Relaxed structures from a DFT study of the reaction WF6 → WF5* + F* (dissociative adsorption) on bare α-quartz SiO2(0001), closed by siloxane bridges

They can include metastable forms, forms that only their symmetry keeps from distorting, and reference structures, such as a clean host or a free molecule. Many lattices were held, and may come from another functional. Learned potentials proposed many of the starting structures, and made any amorphous part.

A slab (6 F, 14 H, 77 O, 35 Si and 1 W atoms), relaxed in r2SCAN+rVV10 with the first 56 atoms held:
133
Lattice="12.8783 0 0 -6.4392 11.153 0 0 0 25" pbc="T T F"
O 4.898 0.035 6
H 0.004 0.703 6.009
O 0.299 1.628 6
H 8.283 2.296 6.009
O 8.578 3.221 6
H 3.683 3.89 6.009
O 3.978 4.815 6
H -0.916 5.483 6.009
O -0.621 6.408 6
H 7.363 7.076 6.009
O 7.658 8.001 6
H 2.764 8.669 6.009
O 3.058 9.595 6
H -1.836 10.263 6.009
H 6.634 0.006 6.192
H 2.035 1.599 6.192
H 10.314 3.192 6.192
H 5.714 4.786 6.192
H 1.115 6.379 6.192
H -3.484 7.972 6.192
H 4.794 9.565 6.192
O 7.541 0.274 6.441
O 2.942 1.867 6.441
O -1.658 3.46 6.441
O 6.621 5.053 6.441
O 2.022 6.647 6.441
O -2.578 8.24 6.441
O 5.701 9.833 6.441
Si 4.106 0.968 7.098
Si -0.493 2.562 7.098
Si 7.786 4.155 7.098
Si 3.187 5.748 7.098
Si -1.413 7.341 7.098
Si 6.866 8.935 7.098
Si 2.267 10.528 7.098
O 9.677 0.513 7.697
O 5.077 2.107 7.697
O 0.478 3.7 7.697
O 8.757 5.293 7.697
O 4.157 6.887 7.697
O -0.442 8.48 7.697
O -5.042 10.073 7.697
O -0.869 1.538 8.291
O 7.41 3.131 8.291
O 2.81 4.724 8.291
O -1.789 6.317 8.291
O 6.49 7.911 8.291
O 1.891 9.504 8.291
O -2.709 11.097 8.291
Si 10.744 0.739 8.89
Si 6.144 2.333 8.89
Si 1.545 3.926 8.89
Si -3.054 5.519 8.89
Si 5.225 7.113 8.89
Si 0.625 8.706 8.89
Si -3.974 10.299 8.89
O 6.591 0.889 9.444
O 1.941 2.465 9.443
O -3.457 8.871 9.409
O 10.201 4.066 9.46
O 5.454 5.638 9.503
O 1.052 7.27 9.496
O 4.719 10.454 9.479
O 10.159 1.578 10.135
O 0.94 4.752 10.123
O -3.638 6.393 10.115
O 4.624 7.965 10.119
O 0.053 9.557 10.134
O -4.604 11.116 10.123
O 5.568 3.158 10.15
Si 1.816 1.469 10.699
Si 10.13 3.075 10.722
Si 1.006 6.24 10.731
Si -3.554 7.899 10.68
Si 4.616 9.45 10.733
Si 0.048 11.06 10.713
Si 5.651 4.646 10.756
O 7.072 5.139 11.366
O 5.146 0.048 11.614
O 0.486 1.601 11.626
O -2.278 8.128 11.644
O 8.037 8.225 11.613
O 7.702 0.262 11.728
O 3.052 1.807 11.682
O 8.812 3.141 11.667
O -1.526 3.486 11.695
O -0.27 6.35 11.72
O 2.313 6.46 11.667
O 3.303 9.583 11.682
O 5.857 9.742 11.722
O 4.664 4.618 12.05
Si 7.234 5.411 12.939
Si 8.1 8.001 13.233
Si -1.334 10.978 13.232
Si 0.433 1.448 13.254
Si 3.155 1.768 13.299
Si 8.708 3.114 13.294
Si -1.422 3.522 13.314
Si -0.309 6.169 13.34
F 5.934 6.244 13.35
Si 2.446 6.596 13.284
Si -2.1 8.279 13.251
Si 3.279 9.402 13.308
Si 6.029 9.848 13.33
Si 7.792 0.355 13.35
O 8.4 6.405 13.371
Si 4.326 4.387 13.636
O -1.034 9.43 13.56
O 7.394 3.984 13.679
O 3.386 7.835 13.657
O -5.877 11.065 13.676
O 3.672 0.311 13.763
O 8.693 1.6 13.811
O -0.927 2.075 13.817
O 4.242 2.805 13.814
O -0.338 4.617 13.751
O 6.315 0.625 13.936
O 1.721 2.163 13.912
O 10.003 3.834 13.934
O 2.982 5.213 13.897
O -1.617 6.896 13.902
O 6.756 8.536 13.91
O -3.509 8.719 13.896
O 1.97 10.122 13.896
O 1.004 6.861 13.951
O 4.579 10.083 13.98
O 5.199 4.708 15.003
F 7.133 6.198 15.978
F 4.616 6.861 16.367
W 5.634 5.343 16.672
F 6.692 3.88 17.055
F 4.187 4.501 17.446
F 6.053 6.067 18.322

A slab (6 F, 14 H, 77 O, 35 Si and 1 W atoms), relaxed in r2SCAN+rVV10 with the first 56 atoms held:
133
Lattice="12.8783 0 0 -6.4392 11.153 0 0 0 25" pbc="T T F"
O 4.898 0.035 6
H 0.004 0.703 6.009
O 0.299 1.628 6
H 8.283 2.296 6.009
O 8.578 3.221 6
H 3.683 3.89 6.009
O 3.978 4.815 6
H -0.916 5.483 6.009
O -0.621 6.408 6
H 7.363 7.076 6.009
O 7.658 8.001 6
H 2.764 8.669 6.009
O 3.058 9.595 6
H -1.836 10.263 6.009
H 6.634 0.006 6.192
H 2.035 1.599 6.192
H 10.314 3.192 6.192
H 5.714 4.786 6.192
H 1.115 6.379 6.192
H -3.484 7.972 6.192
H 4.794 9.565 6.192
O 7.541 0.274 6.441
O 2.942 1.867 6.441
O -1.658 3.46 6.441
O 6.621 5.053 6.441
O 2.022 6.647 6.441
O -2.578 8.24 6.441
O 5.701 9.833 6.441
Si 4.106 0.968 7.098
Si -0.493 2.562 7.098
Si 7.786 4.155 7.098
Si 3.187 5.748 7.098
Si -1.413 7.341 7.098
Si 6.866 8.935 7.098
Si 2.267 10.528 7.098
O 9.677 0.513 7.697
O 5.077 2.107 7.697
O 0.478 3.7 7.697
O 8.757 5.293 7.697
O 4.157 6.887 7.697
O -0.442 8.48 7.697
O -5.042 10.073 7.697
O -0.869 1.538 8.291
O 7.41 3.131 8.291
O 2.81 4.724 8.291
O -1.789 6.317 8.291
O 6.49 7.911 8.291
O 1.891 9.504 8.291
O -2.709 11.097 8.291
Si 10.744 0.739 8.89
Si 6.144 2.333 8.89
Si 1.545 3.926 8.89
Si -3.054 5.519 8.89
Si 5.225 7.113 8.89
Si 0.625 8.706 8.89
Si -3.974 10.299 8.89
O 6.589 0.888 9.443
O 1.941 2.465 9.441
O -3.458 8.871 9.411
O 10.2 4.066 9.458
O 5.456 5.639 9.505
O 1.053 7.271 9.496
O 4.719 10.454 9.479
O 10.158 1.578 10.135
O 0.94 4.752 10.122
O -3.637 6.393 10.115
O 4.621 7.966 10.117
O 0.052 9.557 10.133
O -4.606 11.116 10.122
O 5.571 3.159 10.151
Si 1.814 1.469 10.697
Si 10.128 3.075 10.721
Si 1.006 6.24 10.731
Si -3.553 7.898 10.682
Si 4.615 9.45 10.732
Si 0.048 11.06 10.713
Si 5.651 4.648 10.759
O 7.069 5.145 11.374
O 5.146 0.047 11.614
O 0.484 1.601 11.622
O -2.278 8.128 11.646
O 8.038 8.222 11.616
O 7.702 0.263 11.726
O 3.051 1.805 11.679
O 8.811 3.143 11.666
O -1.527 3.486 11.694
O -0.27 6.35 11.719
O 2.313 6.459 11.667
O 3.301 9.583 11.681
O 5.856 9.738 11.721
O 4.664 4.618 12.053
Si 7.231 5.41 12.949
Si 8.1 8 13.236
Si -1.334 10.977 13.232
Si 7.792 0.354 13.348
Si 0.431 1.448 13.25
Si 3.153 1.766 13.296
Si 8.708 3.113 13.293
Si -1.422 3.522 13.313
Si -0.309 6.169 13.339
Si 2.446 6.595 13.284
Si -2.099 8.279 13.253
Si 3.277 9.401 13.307
Si 6.028 9.846 13.329
F 5.93 6.237 13.369
O 8.397 6.405 13.38
Si 4.325 4.386 13.64
O -1.033 9.43 13.562
O 7.393 3.979 13.683
O -0.337 4.616 13.749
O 3.387 7.834 13.657
O -5.878 11.065 13.671
O 3.671 0.311 13.761
O 8.696 1.598 13.807
O -0.929 2.074 13.815
O 4.24 2.803 13.812
O 6.315 0.625 13.935
O 1.719 2.163 13.908
O 10.003 3.834 13.933
O 2.982 5.213 13.898
O -1.617 6.895 13.902
O 1.004 6.862 13.949
O 6.755 8.536 13.911
O -3.509 8.718 13.899
O 1.968 10.121 13.894
O 4.578 10.084 13.978
O 5.191 4.698 15.015
F 7.159 6.127 16.001
F 4.665 6.865 16.388
W 5.634 5.316 16.689
F 6.641 3.818 17.078
F 4.155 4.519 17.451
F 6.073 6.021 18.342

A slab (6 F, 14 H, 77 O, 35 Si and 1 W atoms), relaxed in r2SCAN+rVV10 with the first 56 atoms held:
133
Lattice="12.8783 0 0 -6.4392 11.153 0 0 0 25" pbc="T T F"
O 4.898 0.035 6
H 0.004 0.703 6.009
O 0.299 1.628 6
H 8.283 2.296 6.009
O 8.578 3.221 6
H 3.683 3.89 6.009
O 3.978 4.815 6
H -0.916 5.483 6.009
O -0.621 6.408 6
H 7.363 7.076 6.009
O 7.658 8.001 6
H 2.764 8.669 6.009
O 3.058 9.595 6
H -1.836 10.263 6.009
H 6.634 0.006 6.192
H 2.035 1.599 6.192
H 10.314 3.192 6.192
H 5.714 4.786 6.192
H 1.115 6.379 6.192
H -3.484 7.972 6.192
H 4.794 9.565 6.192
O 7.541 0.274 6.441
O 2.942 1.867 6.441
O -1.658 3.46 6.441
O 6.621 5.053 6.441
O 2.022 6.647 6.441
O -2.578 8.24 6.441
O 5.701 9.833 6.441
Si 4.106 0.968 7.098
Si -0.493 2.562 7.098
Si 7.786 4.155 7.098
Si 3.187 5.748 7.098
Si -1.413 7.341 7.098
Si 6.866 8.935 7.098
Si 2.267 10.528 7.098
O 9.677 0.513 7.697
O 5.077 2.107 7.697
O 0.478 3.7 7.697
O 8.757 5.293 7.697
O 4.157 6.887 7.697
O -0.442 8.48 7.697
O -5.042 10.073 7.697
O -0.869 1.538 8.291
O 7.41 3.131 8.291
O 2.81 4.724 8.291
O -1.789 6.317 8.291
O 6.49 7.911 8.291
O 1.891 9.504 8.291
O -2.709 11.097 8.291
Si 10.744 0.739 8.89
Si 6.144 2.333 8.89
Si 1.545 3.926 8.89
Si -3.054 5.519 8.89
Si 5.225 7.113 8.89
Si 0.625 8.706 8.89
Si -3.974 10.299 8.89
O 6.59 0.889 9.444
O 1.939 2.464 9.441
O -3.458 8.871 9.411
O 10.201 4.065 9.456
O 5.452 5.637 9.501
O 1.057 7.272 9.499
O 4.716 10.453 9.478
O 10.16 1.577 10.136
O 0.945 4.753 10.125
O -3.636 6.392 10.116
O 4.624 7.964 10.12
O 0.052 9.557 10.133
O -4.609 11.115 10.121
O 5.573 3.16 10.152
Si 1.811 1.468 10.696
Si 10.129 3.075 10.72
Si 1.012 6.241 10.734
Si -3.553 7.898 10.682
Si 4.613 9.45 10.732
Si 0.047 11.06 10.714
Si 5.652 4.649 10.756
O 7.068 5.156 11.368
O 5.145 0.049 11.614
O 0.481 1.602 11.621
O -2.278 8.128 11.646
O 8.037 8.22 11.616
O 7.701 0.261 11.728
O 3.048 1.802 11.678
O 8.811 3.143 11.662
O -1.528 3.489 11.693
O -0.265 6.352 11.72
O 2.318 6.459 11.673
O 3.3 9.578 11.682
O 5.856 9.743 11.718
O 4.666 4.617 12.051
Si 7.227 5.415 12.943
Si 0.428 1.451 13.25
Si 8.098 8.002 13.237
Si -1.335 10.98 13.232
Si 3.149 1.765 13.295
Si 8.706 3.116 13.29
Si -1.425 3.525 13.312
Si -0.307 6.169 13.34
Si 2.451 6.596 13.29
Si -2.099 8.28 13.253
Si 3.277 9.404 13.31
Si 6.028 9.851 13.326
Si 7.791 0.357 13.35
F 5.925 6.24 13.367
O 8.391 6.407 13.388
Si 4.332 4.384 13.639
O -1.034 9.432 13.561
O 7.39 3.982 13.669
O -0.338 4.616 13.748
O 3.385 7.838 13.668
O -5.878 11.068 13.671
O 3.669 0.311 13.762
O 8.696 1.602 13.806
O -0.932 2.076 13.814
O 4.236 2.802 13.809
O 6.313 0.628 13.936
O 1.716 2.166 13.908
O 10 3.839 13.93
O 2.996 5.22 13.907
O -1.614 6.897 13.902
O 6.753 8.539 13.908
O -3.509 8.72 13.898
O 1.969 10.124 13.897
O 1.006 6.857 13.953
O 4.578 10.088 13.976
O 5.216 4.678 15.003
F 7.136 6.123 16.052
F 7.026 3.595 16.63
W 5.815 4.991 16.711
F 4.663 6.428 16.882
F 4.549 3.855 17.426
F 6.412 5.357 18.424

A slab (6 F, 14 H, 77 O, 35 Si and 1 W atoms), relaxed in r2SCAN+rVV10 with the first 56 atoms held:
133
Lattice="12.8783 0 0 -6.4392 11.153 0 0 0 25" pbc="T T F"
O 4.898 0.035 6
H 0.004 0.703 6.009
O 0.299 1.628 6
H 8.283 2.296 6.009
O 8.578 3.222 6
H 3.683 3.89 6.009
O 3.978 4.815 6
H -0.916 5.483 6.009
O -0.621 6.408 6
H 7.363 7.076 6.009
O 7.658 8.001 6
H 2.764 8.669 6.009
O 3.058 9.595 6
H -1.836 10.263 6.009
H 6.634 0.006 6.192
H 2.035 1.599 6.192
H 10.314 3.192 6.192
H 5.714 4.786 6.192
H 1.115 6.379 6.192
H -3.484 7.972 6.192
H 4.794 9.565 6.192
O 7.541 0.274 6.441
O 2.942 1.867 6.441
O -1.658 3.46 6.441
O 6.621 5.054 6.441
O 2.022 6.647 6.441
O -2.578 8.24 6.441
O 5.701 9.833 6.441
Si 4.106 0.968 7.098
Si -0.493 2.562 7.098
Si 7.786 4.155 7.098
Si 3.186 5.748 7.098
Si -1.413 7.342 7.098
Si 6.866 8.935 7.098
Si 2.267 10.528 7.098
O 9.677 0.514 7.697
O 5.077 2.107 7.697
O 0.478 3.7 7.697
O 8.757 5.293 7.697
O 4.157 6.887 7.697
O -0.442 8.48 7.697
O -5.042 10.073 7.697
O -0.869 1.538 8.291
O 7.41 3.131 8.291
O 2.81 4.724 8.291
O -1.789 6.317 8.291
O 6.49 7.911 8.291
O 1.891 9.504 8.291
O -2.709 11.097 8.291
Si 10.744 0.739 8.89
Si 6.144 2.333 8.89
Si 1.545 3.926 8.89
Si -3.054 5.519 8.89
Si 5.224 7.113 8.89
Si 0.625 8.706 8.89
Si -3.974 10.299 8.89
O 6.589 0.889 9.444
O 1.94 2.465 9.443
O -3.459 8.87 9.411
O 10.202 4.065 9.458
O 5.453 5.638 9.504
O 1.055 7.272 9.498
O 4.718 10.453 9.479
O 10.159 1.577 10.136
O 0.942 4.753 10.124
O -3.638 6.392 10.115
O 4.623 7.965 10.119
O 0.051 9.558 10.133
O -4.606 11.116 10.123
O 5.573 3.16 10.152
Si 1.813 1.468 10.698
Si 10.129 3.075 10.721
Si 1.009 6.241 10.733
Si -3.554 7.897 10.681
Si 4.615 9.449 10.733
Si 0.047 11.06 10.714
Si 5.651 4.649 10.759
O 7.067 5.154 11.373
O 5.145 0.049 11.614
O 0.483 1.601 11.624
O -2.278 8.127 11.644
O 8.037 8.219 11.616
O 7.702 0.26 11.728
O 3.049 1.804 11.681
O 8.811 3.143 11.664
O -1.527 3.487 11.694
O -0.267 6.351 11.72
O 2.317 6.457 11.671
O 3.302 9.579 11.683
O 5.857 9.741 11.72
O 4.665 4.618 12.055
Si 7.229 5.412 12.949
Si 8.1 8.001 13.237
Si -1.334 10.979 13.232
Si 7.792 0.355 13.35
Si 0.43 1.448 13.252
Si 3.152 1.765 13.297
Si 8.707 3.113 13.292
Si -1.423 3.523 13.313
Si -0.308 6.169 13.34
Si 2.449 6.595 13.288
Si -2.098 8.28 13.251
Si 3.278 9.402 13.309
Si 6.029 9.849 13.328
F 5.928 6.233 13.381
O 8.393 6.406 13.387
Si 4.33 4.386 13.642
O -1.032 9.431 13.558
O 7.39 3.978 13.674
O -0.337 4.616 13.749
O 3.387 7.836 13.666
O -5.877 11.066 13.675
O 3.672 0.31 13.763
O 8.698 1.598 13.807
O -0.93 2.075 13.816
O 4.238 2.803 13.812
O 6.315 0.627 13.935
O 1.718 2.163 13.91
O 10.001 3.836 13.931
O 2.991 5.218 13.906
O -1.615 6.896 13.902
O 6.754 8.536 13.91
O -3.508 8.72 13.896
O 1.969 10.122 13.896
O 1.006 6.859 13.952
O 4.579 10.086 13.978
O 5.204 4.681 15.014
F 7.197 6.02 16.072
F 6.955 3.483 16.61
W 5.826 4.945 16.721
F 4.758 6.439 16.927
F 4.498 3.878 17.432
F 6.461 5.243 18.433
